Hg2SnCl6 [R-3]; r2SCAN+rVV10; ρ_calc: 5.09 g/cm^3; decomposition energy ΔE_d (compound minus competing phases): 18 meV per atom; cohesive energy: 2.39 eV per atom
BaSnF5 [I4/mmm]; r2SCAN; ρ_calc: 4.36 g/cm^3; decomposition energy ΔE_d (compound minus competing phases): 77 meV per atom; cohesive energy: 4.66 eV per atom
C11b Ti2Pd; PBEsol; electrical resistivity at 300 K: 15.1 μΩ cm
delafossite CuScO2 [R-3m], temperature: 300, bands: hse06, carriers: holes, doping: 19; strained cells' stresses (r2SCAN); longitudinal modulus used as AMSET input: 216 GPa